First-principles data

With r²SCAN+rVV10, we obtain for H-terminated Si(100)-(2×1), one H per dimer atom, after substituting F for 1.7 H per nm² (1.18 nm² cell) a number of broken back bonds in the cell of 0.0.